Computed values

[PET-MAD-S 1.6 (machine-learned potential)] CdHgZnTe3 (space group P3m1), under biaxial strain of -1.2% in the (0001) plane: E(ε) − E(0) = 2.144 meV/atom, average of the two in-plane principal stresses (tension taken as positive) = -0.901 GPa
[SevenNet-0 (machine-learned potential)] TaNb2C3 (space group Immm), under biaxial strain of +1.5% in the (001) plane: E(ε) − E(0) = 7.352 meV/atom, average of the two in-plane principal stresses (tension taken as positive) = 6.819 GPa
[MACE-MPA-0 (machine-learned potential)] AgCu3In2 (space group Amm2), +1.2% biaxial strain in the (001) plane: E(ε) − E(0) = 1.135 meV/atom, average of the two in-plane principal stresses (tension taken as positive) = 0.922 GPa
[SevenNet-0 (machine-learned potential)] PdNiSi2 (space group Pmn21), -4.5% [010] uniaxial strain, lateral dimensions fixed (remark: doubtful: it relaxed to a cell whose proportions differ from the given one's by over 8%): E(ε) − E(0) = 19.63 meV/atom, uniaxial stress (tension positive) = -10.74 GPa
[MACE-MPA-0+D3(BJ) (machine-learned potential)] marcasite-type ruthenium diphosphide, [100] axis strained uniaxially by +2%: E(ε) − E(0) = 4.453 meV/atom, uniaxial stress (tension positive) = 5.013 GPa
[PET-OMAD-S+D3(BJ) (machine-learned potential)] ordered Cd0.125Zn0.875S (space group P3m1), [0001], [1-100] shear strain component = +1.8%: E(ε) − E(0) = 0.495 meV/atom, stress in shear = 0.458 GPa
[MACE-MPA-0 (machine-learned potential)] ordered NiGe0.25Si0.75 (space group Pm), [001] axis strained uniaxially by +1.5%: E(ε) − E(0) = 1.071 meV/atom, uniaxial stress (tension positive) = 1.855 GPa
[DFT (LDA)] ZrSnHf2Si2O12 (space group C2), [010] axis strained uniaxially by -2%: E(ε) − E(0) = 1.022 meV/atom, uniaxial stress (tension positive) = -0.756 GPa